Calculated properties

Formula & Space group & Case & experimental value & Theory & Remark & Result \\
\hline
BaPbZr2O6 & Amm2 & - & - & GGA-PBE & - & calculated energy gap 3.55 eV \\
Zr2S2SeTe & - & 2D sheet, +6% biaxial strain in its plane & - & GGA-PBE & - & calculated minimum direct band gap 0.720 eV \\
Al4HfZrC5 & R3m, No. 160 & +0.8% biaxial strain in the (0001) plane & - & GGA-PBE & - & calculated energy gap 0.00 eV \\
MgGa2GeN4 & Pmm2, No. 25 & -2% biaxial strain in the (001) plane & - & GGA-PBE & - & calculated energy gap 1.04 eV \\
Ta2AgCu3 & P3m1, No. 156 & - & - & EAM (force field) & - & atomic volume 14.8 Å^3/atom \\
Sr2CdWO6 & Imm2, No. 44 & - & - & DFT-LDA & doubtful: it includes the strain energy of another functional's geometry & formation energy from the elements -2.78 eV per atom \\
jacobsite (manganous ferrite) & - & - & a = 8.517 Å (spinel, fired 1400 °C in air, water quenched), density 5 g/cm³ (spinel, X-ray density) & GGA-PBE & - & unit-cell parameter a 8.450 Å; density 5.079 g cm⁻³; average nearest-neighbor distance 1.952 Å; min. Mn–1NN distance 1.905 Å; distance from Mn to its farthest first-shell neighbor 1.905 Å \\
In2AlAs3 & P3m1, No. 156 & - & - & revPBE+D3(BJ) & - & atomic volume 26.1 Å^3/atom \\